Si(100)-(2×1), with one Cl on each dimer atom, surface Si atom (bonded to Cl and 3 Si; 1.9 Å below the adsorbate-free surface's top heavy atom) beside reacted Zr(NMe2)4 (split into C6H18ClN3Zr (with Cl from the slab, with no bond to the surface) and C2H6N (on Si)), coverage 0.85 per nm² by HSE06 ΔSCF on r2SCAN+rVV10 geometries (remark: its lab check passed, but had no case like this; other products may be lower; less sure, as electrons probably drifted into a level that the hole pulls down) -> Si 2p3/2 BE (vs. E_vac of the adsorbate-free surface, one-point calibration to experiment) 106.07 eV, Si 2p3/2 core-level shift with respect to the substrate line 1.00 eV